First-principles data

BaSiO3 (001) [P212121]/Bi2O2Se (112) [I4/mmm]
functional: r2SCAN+rVV10
work per unit area to separate the interface into two free surfaces: 0.853 J/m^2
shortest distance across the interface: 2.35 Å
interfacial dipole energy: -1.25 eV

P-3m1 MgCl2(0001) on P63/mmc Sc2O2S(0001)
functional: r2SCAN+rVV10
work per unit area to separate the interface into two free surfaces: 0.313 J/m^2
shortest distance across the interface: 3.25 Å
interfacial dipole energy: -0.543 eV

Ca2PI (10-14) [R-3m]/GaAs (110) [F-43m]
functional: r2SCAN+rVV10
work per unit area to separate the interface into two free surfaces: 0.525 J/m^2
shortest distance across the interface: 2.42 Å
interfacial dipole energy: -1.01 eV

Th3N4 (0001) [R-3m]/LuVO4 (110) [I41/amd]
functional: r2SCAN+rVV10
work per unit area to separate the interface into two free surfaces: 1.05 J/m^2
shortest distance across the interface: 2.12 Å
interfacial dipole energy: -0.802 eV

MgO (100) [Fm-3m]/Ge (100) [Fd-3m], lattice match 3
functional: r2SCAN+rVV10
work per unit area to separate the interface into two free surfaces: 0.358 J/m^2
shortest distance across the interface: 2.85 Å
interfacial dipole energy: -0.309 eV

ScN (100) [Fm-3m]/SiC2N4 (110) [Pn-3m]
functional: r2SCAN+rVV10
work per unit area to separate the interface into two free surfaces: 0.147 J/m^2
shortest distance across the interface: 2.25 Å
interfacial dipole energy: -0.887 eV

P42/mnm IrO2(100) on F-43m BeTe(110)
functional: r2SCAN+rVV10
remark: this method failed a lab check: work of separation
work per unit area to separate the interface into two free surfaces: 1.90 J/m^2

Pt (100) [Fm-3m]/LaLuO3 (100) [Pnma]
functional: r2SCAN+rVV10
remark: this method failed a lab check: work of separation
work per unit area to separate the interface into two free surfaces: 1.92 J/m^2

RbCl (100) [Fm-3m]/Rb2CaH4 (001) [I4/mmm]
functional: r2SCAN+rVV10
work per unit area to separate the interface into two free surfaces: 0.372 J/m^2
shortest distance across the interface: 2.98 Å
interfacial dipole energy: 0.567 eV

Ge2ON2 (110) [Cmc21]/AlN (11-20) [P63mc]
functional: r2SCAN+rVV10
work per unit area to separate the interface into two free surfaces: 3.49 J/m^2
shortest distance across the interface: 1.84 Å
interfacial dipole energy: 0.0943 eV

Co2MnSi (110) [Fm-3m]/CaTiO3 (001) [Pnma]
functional: r2SCAN+rVV10
remark: this method failed a lab check: work of separation
work per unit area to separate the interface into two free surfaces: 1.36 J/m^2

NaCl (110) [Fm-3m]/Ba3As2O8 (0001) [R-3m], lattice match 4
functional: r2SCAN+rVV10
work per unit area to separate the interface into two free surfaces: 0.527 J/m^2
shortest distance across the interface: 2.22 Å
interfacial dipole energy: 2.10 eV